Within GGA-PBEsol, NiAs-type ScTe (space group P63/mmc) (-1% biaxial strain in the (11-20) plane) is found to have an atomic volume of 24.3 Å³ per atom.
Within r²SCAN, V3Mo3Al2C4 (space group P-3m1) (on the lattice of Ta3Mo3Al2C4) is found to have a mean nearest-neighbour (NN) spacing of 2.234 Å and a first-shell ⟨d⟩ at the V site of 2.107 Å.
LaRu (space group No. 194) was studied in HSEsol (remark: doubtful), where its DOS near EF (about ±0.2 eV) equals 0.354 states/eV per atom.
NaBiSe2 (space group R-3m) was studied in HSE, where its calculated min. direct gap equals 1.923 eV.